MnPdLaGe₂ [I-4m2], under biaxial strain of -1% in the (110) plane
functional: LDA
average DOS within approximately ±0.2 eV of the Fermi level: 0.587 states/eV per atom
spin polarization around the Fermi energy: -4.58 %
largest single-site spin moment (m_max): 3.264 Bohr magnetons